bcc tungsten / r2SCAN+rVV10 / stiffness matrix element C44: 156.4 GPa; vs lab value: C44 = 160.6 GPa (single crystal)
Re₆SiGeC₂ (P4/mmm) / PET-OMat-S (machine-learned potential) (remark: without LO-TO splitting) / highest-frequency Γ mode without LO–TO splitting: 816 cm-1
Hf₂SnSiO₈ (I4̄m2), (001) in-plane biaxial strain of +2%, no out-of-plane cell relaxation / r2SCAN / average distance from each atom to its closest neighbor: 1.853 Å / shortest Sn–neighbor distance in the first coordination shell: 1.931 Å / largest Sn–ligand distance in the first coordination shell: 1.931 Å
MoWSSe₃ (P3m1), [0001] axis strained uniaxially by +3% / LDA (remark: doubtful) / electron band mass: 0.60 m0
InGa₄AlP₆ (P3m1) / PET-OMAD-S (machine-learned potential) / cell volume per atom: 21.0 A^3/atom
Nb2CS MAX phase (P63/mmc) / PBEsol / ΔEf: -0.96 eV atom⁻¹
honeycomb sodium iridate, (001) biaxial strain, ε = -4.5% / PBE / largest Na–ligand distance in the first coordination shell: 2.446 Å / relative change in the (001) interplanar spacing: 3.435 %
KScHf₂O₆ (I4̄2m) / r2SCANh / computed lowest direct band-gap energy E_dir: 4.601 eV